With r2SCAN+rVV10, we obtain for PtS2Se4Sn2 (space group No. 156) a CBM effective mass of 0.39 m0.